Calculations on Sn_4 on Ru(0001) with every fcc hollow filled by H (most favorable adsorption geometry found, cluster unreacted with the surface) with PBEsol (remark: the same calculation in r2SCAN+rVV10 missed its lab check) yield a fragmentation energy into adsorbed clusters of 2 and 2 atoms of 0.11 eV. With ωB97M-V/SMD//B3LYP-D4 with 12 explicit outer waters, we obtain for the aqueous equilibrium [Ba(H<sub>2</sub>O)<sub>9</sub>]²⁺ + C<sub>2</sub>H<sub>4</sub>O<sub>7</sub>P<sub>2</sub>⁴⁻ ⇌ [Ba(C<sub>2</sub>H<sub>4</sub>O<sub>7</sub>P<sub>2</sub>)(H<sub>2</sub>O)<sub>4</sub>]²⁻ + 5 H<sub>2</sub>O (ligand, in any protonation state: 1-hydroxyethane-1,1-diphosphonate) (remark: this method missed its lab check; the method's mean absolute error on like measurements is 2.5 log units) a log10 of the association constant at 25 °C of 4.6 and a Δ<sub>r</sub>G° at 25 °C of -26.0 kJ/mol. With r²SCAN on HSE06 geometries, we obtain for the (Fe<sub>Ga</sub>–Mg<sub>Ga</sub>) defect complex in GaN (charge 0, spin 2, about Cs symmetry, nucleus: Ga with 4 N at 1.94 to 1.96 Å, 3.21 Å from the atom with the most spin, mean of 2 alike) a ⁶⁹Ga quadrupole coupling constant of 7.74 MHz and a site spin magnetisation (Voronoi-cell integration) of 0.013 electrons. With PBEsol, we obtain for an ordered alloy formed by replacing 1 out of every 16 Ge atoms with Bi in Ge in Fd-3m (F-43m Ge<sub>15</sub>Bi cell, zero net charge, [111] tensile loading, transverse and shear stresses relaxed) a true stress at 15% elongation of 10.5 GPa, a true stress at 17.5% elongation of 10.9 GPa and a true stress at 20% elongation of 10.5 GPa.